Simulation summary

1. CH3OH adsorbed on Ni-terminated δ-Ni2Si(100) (axes b < a < c): rev-vdW-DF2 d(O_ads–Ni_surf), shortest 2.04 Å, adsorbate C–H bond length 1.10 Å, adsorbate C–O bond length 1.45 Å, adsorbate O–H bond length 0.97 Å
2. HCOOH on bare NiSi(010), Miller indices referred to the Pnma cell with b as the short axis, 0.89 intact molecules per nm²: r²SCAN+rVV10 (remark: the thin slab distorts; the surface is metastable, as it has a lower form) length of the shortest adsorbate-to-surface O-Ni bond 2.08 Å, length of the shortest adsorbate-to-surface C-Si bond 1.98 Å, length of the shortest adsorbate-to-surface O-Si bond 1.69 Å, maximum adsorption-induced C–O bond length change 0.192 Å, maximum adsorption-induced C–H bond length change -0.006 Å, maximum adsorption-induced O–H bond length change -0.001 Å
3. H2O2/Ni(111) adsorption system: rev-vdW-DF2 d(O_ads–Ni_surf), shortest 2.06 Å, d_max(O-H) within the adsorbate 0.99 Å, O-O bond length of the adsorbed species 1.50 Å